DFT results

compound & symmetry & method & D(E) averaged from about 0.2 eV below to about 0.2 eV above E$_{F}$ [states/eV per atom] & mean magnitude of the group velocity on the Fermi surface [10⁵ m/s] \\
\hline
LaIrZn & P-6m2 & r²SCAN+D3(BJ)-ATM+SOC & 0.473 & 3.956 \\